Computed values

Compound, Symmetry, Case, Functional, Result
orthorhombic SrCaPCl, "Pmmm, orthorhombic", on the lattice of SrCaPBr, HSE06, theoretical E_gap 0.87 eV
orthorhombic HgGeSe2, "Pmn21, orthorhombic", "+2.4% biaxial strain in the (001) plane, other dimensions held", HSE06, theoretical minimum direct band gap 1.030 eV
TiWCP, R3m, -, PBEsol, ρ 9.146 g/cm³; average nearest-neighbour interatomic distance 2.215 angstrom; a-axis lattice constant 3.136 angstrom; unit cell dimension c 17.57 angstrom; average distance from the P site to its 6 nearest neighbors 2.567 angstrom
L12 Ni3Pd, "Pm-3m, cubic", -, PET-OMat-S (machine-learned potential), shear modulus (VRH average) 79.97 GPa; E_VRH 210.1 GPa; C11 255.4 GPa; C12 153.9 GPa; C44 108.5 GPa; isotropic Poisson ratio (VRH) 0.314